DFT results

Formula, Space group, Case, Functional, Result
yttrium zinc germanide YZnGe, No. 194, -, rev-vdW-DF2, density 6.29 g/cm³; energy above competing phases -53 meV/atom; states at Fermi level 0.19 per eV per atom
calcium aluminum nitride Ca3AlN3, No. 14, -, r2SCAN, magnetic moment 0.00 μB/atom
yttrium iridium silicide Y4Ir7Si6, No. 229, start: r²SCAN, G0W0 from r2SCAN, lifetime of electrons at 2 eV by G0W0 11.2 fs; inelastic mean free path of electrons at 2 eV by G0W0 2.4 nm; lifetime of holes at 2 eV by G0W0 6.9 fs; inelastic mean free path of holes at 2 eV by G0W0 1.4 nm; inelastic mean free path of electrons at 5 eV by G0W0 1.1 nm
3R-zirconium dichloride, -, -, perturbation theory (r2SCAN), "electronic permittivity, as AMSET was given it 8.9"